Computed values

(2×1) Si(100) with one fluorine atom chemisorbed on each atom of the surface dimers, etch step (*Si)2(*SiF)SiF → the surface without it + SiF2(g) (SiF2 leaving, with its neighbour's F; doped with As; As in place of a subsurface Si, two bonds from the site), lateral cell size: 1.18 nm² / transition-state theory on rev-vdW-DF2//r2SCAN+rVV10 (remark: r2SCAN+rVV10 missed its lab check on barriers; a state is metallic, and so sensitive to the k-mesh; for the first to leave a perfect terrace; for very heavy doping, and the dopant's effect is uncertain by about 0.1 eV; the products lie above the transition state; the saddle may be that of another motion) / base-10 logarithm of the rate constant k (s⁻¹) for crossing the activation barrier at 25 °C: -38.4 / base-10 logarithm of the rate constant k (s⁻¹) for crossing the activation barrier at 250 °C: -15.0 / base-10 logarithm of the rate constant k (s⁻¹) for crossing the activation barrier at 600 °C: -2.5
amorphous oxide of In and Zn in the atomic ratio 5:1, O atom (bonded to 3 In at 2.03 to 2.17 Å), quenched, defect-free, sample ID 5 / r2SCAN with semicore states (remark: such values missed their lab check; a learned potential made the glass) / ¹⁷O quadrupole coupling C_Q (eQV_zz/h): 5.44 MHz
amorphous multicomponent oxide with In, Ga and Zn cations in a mole ratio of 4:1:1, In atom (bonded to 6 O; to 7 O without the defect; 3.49 Å from the defect) at interstitial H (charge -1; as H on metal; nearest metals In at 1.9 Å, In at 2.0 Å, In at 2.7 Å, In at 2.9 Å and In at 3.5 Å) / r²SCAN (remark: not checked against measurements; a learned potential made the glass; usually not the lowest form at this charge; without the cell's charged background, about 0.2 eV higher per unit of positive charge; with the core hole its sign may differ) / In 1s binding energy shift in the initial-state approximation, relative to the In mean in the pristine film: -0.09 eV / In 1s binding energy shift in the initial-state approximation, relative to the same atom without the defect: 0.02 eV
SrO-terminated, hydroxylated and reconstructed tetragonal SrTiO<sub>3</sub>(001) surface with two-Sr-bridging OH and lattice OH, after uptake of 5.0 HCl per nm², in-plane supercell area: 1.21 nm2 / r2SCAN+rVV10 (remark: a rebuilt layer, which a real surface needn't reach) / HOMO level of the slab's upper half relative to vacuum: -6.28 eV / conduction band edge of the slab's upper half on the absolute (vacuum) scale: -3.81 eV
diffusion of the pair of substitutional Cl and a vacancy on Si sites along the (114)[1-10] symmetric tilt grain boundary in C11b MoSi2 / PBEsol (remark: not checked against measurements) / activation energy for migration along [1-10]: 2.42 eV / activation energy for migration along [22-1]: 3.91 eV / migration barrier along the easiest direction, referenced to bulk: 1.01 eV / migration barrier in the easiest direction minus the bulk's, plus the segregation energy: -2.18 eV
reaction Al(N(CH3)2)3* → Al(N(CH3)2)2* + N(CH3)2* on Al-terminated θ-CuAl2(001) precovered with 3.8 N(CH3)2 per nm², periodic surface cell of 1.83 square nanometres / harmonic transition-state theory on optB88-vdW//rev-vdW-DF2 (remark: the same calculation in rev-vdW-DF2 missed its lab check on clean surfaces' barriers; the surface itself rearranges; the layer rearranges into a higher form than its reference, and a lower one may exist; may be too fast, as any rise to the separated fragments isn't counted) / decadic logarithm of the forward rate coefficient in s⁻¹ at 200 °C: 2.7 / decadic logarithm of the forward rate coefficient in s⁻¹ at 300 °C: 4.4 / decadic logarithm of the forward rate coefficient in s⁻¹ at 400 °C: 5.7 / log₁₀ of the reaction probability per gas-surface collision at 300 °C, without blocking by the layer: -6.7
vacant O site in amorphous In<sub>2</sub>O<sub>3</sub> / HSE06 (relaxed in HSE06) (remark: a learned potential made the glass; not checked against measurements; some of HISS's saddles weren't converged) / SD across samples of the long-range migration barrier (from the deepest site), charge +2: 0.17 eV
(111)-oriented CoSi<sub>2</sub> with a bare surface ending in the atomic planes Si, Co, Si, surface Co atom (bonded to 7 Si, and to Si of the adsorbate; 0.4 Å below the adsorbate-free surface's top heavy atom) beside reacted SiBr4 (split into Br2Si (on Co and Si) and 2 × Br (on Co and Si)), θ = 0.91 nm⁻² / r2SCAN on r2SCAN+rVV10 geometries (remark: other products may be lower) / initial-state Bader charge of Co (no core hole): -1.06 e / net Bader charge of the core-ionized cobalt atom, core-hole charge included: -0.77 e
lanthanum-doped Hf<sub>0.5</sub>Zr<sub>0.5</sub>O<sub>2</sub> in the polar Pca2_1 phase, La on 12.5% of cation sites with compensating V_O on 3.12% of O sites, coherent with the (001) plane of the polar phase at 0% biaxial strain, in its own most stable orientation, one SQS supercell (Hf<sub>14</sub>Zr<sub>14</sub>La<sub>4</sub>O<sub>62</sub>) / LDA (remark: not checked against measurements) / energy relative to the polar orthorhombic Pca2_1 film: 0.0 meV per formula unit
lone Ga ad-atom on Au(111) / transition-state theory on r2SCAN+rVV10 (remark: this method missed its lab check on barriers) / surface-diffusion hop rate per path, lowest-barrier direction, 25 °C: 5.2e+10 s⁻¹
unmodified rhodium (111), ordered monolayer of the phosphonic acid C6H6F9O3P (R-PO(OH)2 → RPO3H* + ½ H2, R = 1H,1H,2H,2H-perfluorohexyl), packing density 3.22 molecules/nm², 2 per supercell / rev-vdW-DF2 (remark: this kind of calculation missed its lab check) / SAM thickness (uncoated surface's top atom to molecules' top atom, H atoms excluded): 10.1 Å
adsorbate-free TiN(100), reaction CoCp2 → Co(C5H5)* + C5H5* (dissociative adsorption), 1.16 nm² simulation cell / transition-state theory on rev-vdW-DF2//r2SCAN+rVV10 (remark: r2SCAN+rVV10 missed its lab check on barriers; its electronic state is in doubt) / log10 of the rate constant in s⁻¹ from the adsorbed state at 100 °C: 1.5 / log10 of the rate constant in s⁻¹ from the adsorbed state at 200 °C: 3.9 / log10 of the rate constant in s⁻¹ from the adsorbed state at 300 °C: 5.5 / log10 of the rate constant in s⁻¹ from the adsorbed state at 400 °C: 6.6
a shorted capacitor of polar (Pca21) ZrO2 (001) between Mo(110) electrodes, 8 cation planes thick, bcc Mo strained to fit the film, abrupt single-domain model, polarization counted from cubic fluorite, with 1/2 F added for each outermost cation at its top interface, polarized away from the top interface / RPBE on r2SCAN+rVV10 geometries (remark: not checked against measurements) / out-of-plane electric field E<sub>z</sub> inside the film (negative if antiparallel to P): -0.1 MV/cm
3C-SiC, substitutional B on the Si site (B<sub>Si</sub>), total spin moment of 1 μB in the 0 charge state and 0 μB in the -1 charge state / HISS (remark: such values missed their lab check) / effective phonon energy ħΩ in charge state 0, along the 0/-1 configuration coordinate: 50 meV / reorganisation energy λ for q = -1, starting at the q = 0 equilibrium geometry: 1.37 eV / Huang-Rhys parameter for charge state -1, from the relaxed geometry of charge state 0: 18 / effective phonon energy ħΩ in charge state -1, along the 0/-1 configuration coordinate: 76 meV
ZB GaAs, vacancy–Be complex (v<sub>As</sub>–Be<sub>Ga</sub>), net spin moment: 0 μB for charge 0, 1 μB for charge -1, metastable defect configuration for charge 0 / r²SCAN (remark: one charge is never the lowest (negative U); such energies were too low in their lab check) / vertical absorption energy for exciting an electron from the defect at charge -1 to the conduction band: 0.48 eV / vertical optical emission energy, defect to valence band, charge -1 before capture: 0.48 eV
H-covered Si(001)-2×1, reaction GeH3(g) + H* → GeH4(g) (abstraction by a radical) at a surface Ge atom next to Ge, 2.36 nm² cell / r2SCAN+rVV10 / zero-point contribution to the reaction energy, with reactants and products each at infinite separation: 0.06 eV
amorphous InGaZnO<sub>4</sub> bearing 6.9 OH groups per square nanometer, O atom (in C5H8InO3; bonded to H and In, and to In of the surface; donating an H bond to O) of the adsorbed product of the step O-In(acac)2* + H2O → O-In(OH)(acac)* + Hacac (earlier: In(acac)3 binds at O-H and loses acac as Hacac), θ = 0.86 nm⁻² / r2SCAN on r2SCAN+rVV10 geometries (remark: one small patch, and a learned potential made the glass; the surface is metastable, as it has a lower form; the product may have lower forms) / initial-state Bader charge of O (no core hole): -1.36 e / net Bader charge of the core-ionized oxygen atom, core-hole charge included: -1.01 e / increase in the adsorbate's Bader electron population with the core hole (an overestimate of the charge transfer): 0.27
α-quartz SiO2 (P3221), interstitial K, charge 0, spin 1/2, about C1 symmetry, nucleus: O with 2 Si at 1.58 to 1.68 Å, 1.68 Å from the atom with the most spin / HSE06 (remark: this charge is never the stable one) / p-orbital spin population in the atom's PAW sphere: 0.063 electrons
an O vacancy with added 2 F near the interface of orthorhombic Hf0.5Zr0.5O2(100) on amorphous Al2O3, 0.0 Å into the amorphous Al2O3 from interface 1 / HSE06 (remark: one site in one model; a metastable level; the glass itself may hold the carrier; this method missed its lab check) / ε(0/-1) − E<sub>VBM</sub> (orthorhombic Hf<sub>0.5</sub>Zr<sub>0.5</sub>O<sub>2</sub>): 5.44 eV / ε(-1/-2) − E<sub>VBM</sub> (orthorhombic Hf<sub>0.5</sub>Zr<sub>0.5</sub>O<sub>2</sub>): 5.31 eV
TiTaN<sub>2</sub> (I4<sub>1</sub>/amd, #141), F interstitial defect (F<sub>i</sub>), in 1 bar HF + 1 bar H<sub>2</sub>, provided no compound precipitates / PBEsol on rescaled r2SCAN geometries (remark: not checked against measurements; the real crystal is probably full of vacancies, unlike this ideal one) / base-10 logarithm of the solid solubility of fluorine at 100 °C in atoms per matrix atom: -70.7 / base-10 logarithm of the solid solubility of fluorine at 400 °C in atoms per matrix atom: -41.1 / base-10 logarithm of the solid solubility of fluorine at 800 °C in atoms per matrix atom: -27.3
a Si vacancy near the interface of HfO2/SiO2 on Si(110), 6.5 Å into the Si from interface 1, the upper (110) face of Si against SiO2, at a site bonded to 4 Si, Fermi level at the VBM of Si, against Si / r²SCAN (remark: one site in one model; a nearby site is lower; a lower state of another sort isn't counted; not checked against measurements) / defect formation energy E<sub>f</sub> for q = +2: 3.83 eV / defect formation energy E<sub>f</sub> for q = +1: 3.49 eV / defect formation energy E<sub>f</sub> for q = -1: 4.04 eV
TaN (Fm-3m, #225), free-standing (100) slab, 2.2 nm thick,, at 300 K, for charge transport in the [011] direction in a slab of 10 atomic planes / PBEsol on rescaled r2SCAN geometries (remark: not checked against measurements) / Sharvin conductance per unit width with E<sub>F</sub> shifted by -0.2 eV: 32.8 G₀/nm / Sharvin conductance per unit width with E<sub>F</sub> shifted by -0.1 eV: 32.9 G₀/nm / Sharvin conductance per unit width with E<sub>F</sub> shifted by +0.1 eV: 32.1 G₀/nm / Sharvin conductance per unit width with E<sub>F</sub> shifted by +0.2 eV: 31.3 G₀/nm
clean GaAs(111)B-(2×2) surface, neutral Mg atom on Ga's site, 1.66 nm² simulation cell / r2SCAN+rVV10 (remark: this method missed its lab check; may include the trapping of the dopant's carrier) / E<sub>seg</sub> (layer 6 → layer 2), negative if favorable: -0.06 eV / fourth-layer segregation energy, referenced to the sixth layer, negative if favourable: -0.08 eV
RhAl (Pm-3m, #221), Ge diffusion via vacancies, at a Rh lattice site with a paired Rh vacancy, rich limits bounded by the pure elements or by spontaneously forming vacancies, no competing compounds included / r²SCAN (remark: this method missed its lab check; an upper bound; diffusion in real samples may be far faster) / E<sub>a</sub> for diffusion, equilibrium c<sub>v</sub>, Rh-rich: 5.08 eV / E<sub>a</sub> for diffusion, equilibrium c<sub>v</sub>, Al-rich: 3.30 eV